crystal, symmetry, functional, average bond length from Ba to its 7 closest atoms [Å]
Ba2GeAs2, #14, r²SCAN, 3.434